hydrogen-passivated (2×1) reconstruction of the silicon (001) surface, outside the reaction site, reaction SiH3* + H* → SiH2* + H2(g) (elimination from an adsorbed fragment; the group's H leaves with the other site's H, and its Si atom bonds to that site) at neighbouring atoms of two dimers in one row (Ge-SiH3 and Ge-H), 2.36 nm² supercell; transition-state theory on r2SCAN+rVV10 (remark: not checked against measurements); log10 of k in 1/s for the activated step at a temperature of 400 °C -3.1; log10 of k in 1/s for the activated step at a temperature of 600 °C 1.1; log10 of k in 1/s for the activated step at a temperature of 800 °C 3.7; log10 of k in 1/s for the activated step at a temperature of 1000 °C 5.5
clean InN (10-10), reaction Ge (adatom) + In (top layer) → Ge (top layer) + In (adatom) (an adatom's exchange into the top layer), 1.61 nm² supercell; transition-state theory on HSE06-D3(BJ)//r2SCAN+rVV10 (remark: not checked against measurements); log10 of k in 1/s for the activated step at a temperature of 400 °C 6.3; log10 of k in 1/s for the activated step at a temperature of 550 °C 7.4; log10 of k in 1/s for the activated step at a temperature of 700 °C 8.1
amorphous SiO2 surface with 4.1 OH nm⁻², etch step (*O)3Si(OH) + HF(g) + H2O(g) → (*O)3SiF + H2O(g) + H2O(g) (HF replacing OH, with H2O as the proton's relay), one Si at the site coordinated before the step to O at 1.59, 1.61, 1.64 and 1.65 Å, 1.45 nm² simulation cell; transition-state theory on ωB97M-V//r2SCAN+rVV10 (remark: r2SCAN+rVV10 missed its lab check on barriers; one patch of a glass that a learned potential made; one site of one small amorphous model; the surface is metastable, as it has a lower form); log10 of the kinetic constant in s⁻¹ for the adsorbed molecule passing over the barrier at 25 °C -8.4; log10 of the kinetic constant in s⁻¹ for the adsorbed molecule passing over the barrier at 250 °C 0.2; log10 of the kinetic constant in s⁻¹ for the adsorbed molecule passing over the barrier at 600 °C 4.8
otherwise unpassivated Si(001)-(2×1), reaction Ge2H5* → GeH2* + GeH3* (decomposition of an adsorbed fragment; the group's GeH3 moves to a surface Si atom that is bonded to its site, and its Ge atom bonds to a surface Si atom that is bonded to its site) at neighbouring atoms of two dimers in one row (Si-Ge2H5 and Si-H), 2.36 nm² supercell; transition-state theory on HSE06-D3(BJ)//r2SCAN+rVV10 (remark: r2SCAN+rVV10 missed its lab check on barriers; a state with two lone dangling bonds may have a lower, spin-polarized form); log10 of k in 1/s for the activated step at a temperature of 400 °C 9.1; log10 of k in 1/s for the activated step at a temperature of 600 °C 9.9; log10 of k in 1/s for the activated step at a temperature of 800 °C 10.4; log10 of k in 1/s for the activated step at a temperature of 1000 °C 10.7
Ge(111), with one H on each top Ge atom, reaction Ge-H* + MoO2Cl2 → Ge-MoO2Cl* + HCl (ligand exchange on a hydrogen-ended surface), 1.25 nm² cell; transition-state theory on r2SCAN+rVV10 (remark: not checked against measurements); log10[k(300 °C)/s⁻¹], starting from the adsorbed state 2.9; log10[k(400 °C)/s⁻¹], starting from the adsorbed state 4.3
hydroxylated m-HfO2(-111) with 2.3 terminal and 2.3 bridging OH groups per nm², reaction O-H* + (O)2Hf(NEtMe)2* → (O)3Hf(NEtMe)* + HNEtMe (later ligand exchange; following O-H* + Hf(NEtMe)4 → O-Hf(NEtMe)3* + HNEtMe and then O-H* + O-Hf(NEtMe)3* → (O)2Hf(NEtMe)2* + HNEtMe; the grafted Hf is bonded to three O of the surface), 1.31 nm² supercell; transition-state theory on HSE06-D3(BJ)//r2SCAN+rVV10 (remark: r2SCAN+rVV10 missed its lab check on barriers; a lower path may exist; the products lie above the transition state); log10 of k in 1/s for the activated step at a temperature of 100 °C -2.6; log10 of k in 1/s for the activated step at a temperature of 200 °C 0.6; log10 of k in 1/s for the activated step at a temperature of 300 °C 2.7; log10 of k in 1/s for the activated step at a temperature of 400 °C 4.2
fluorinated β-phase Ga2O3(010) with 11.6 F per square nanometre, ligand transfer F* + GaCl3 → Cl* + GaFCl2, which hands Cl to a top Ga atom (originally bonded to 3 F and 2 O), 1.37 nm² supercell; transition-state theory on r2SCAN+rVV10 (remark: this method missed its lab check on barriers; a higher saddle may lie on the way; a lower path may exist; the products lie above the transition state; the surface is metastable, as it has a lower form); log10 of the kinetic constant in s⁻¹ for the adsorbed molecule passing over the barrier at 150 °C 4.0; log10 of the kinetic constant in s⁻¹ for the adsorbed molecule passing over the barrier at 250 °C 5.7; log10 of the kinetic constant in s⁻¹ for the adsorbed molecule passing over the barrier at 350 °C 6.9
H-passivated Si(001)-2×1, except at the reaction site, with a single C atom in the closest non-bonded top-layer site of the same type, reaction SiH2Cl2(g) → SiH2Cl* + Cl* (dissociative adsorption) at the two atoms of one dimer (bare Si and bare Si), 2.36 nm² supercell; transition-state theory on HSE06-D3(BJ)//r2SCAN+rVV10 with a ωB97M-V cluster correction (remark: r2SCAN+rVV10 missed its lab check on barriers); log10[k(800 °C)/s⁻¹], starting from the adsorbed state 10.9; log10[k(1000 °C)/s⁻¹], starting from the adsorbed state 11.0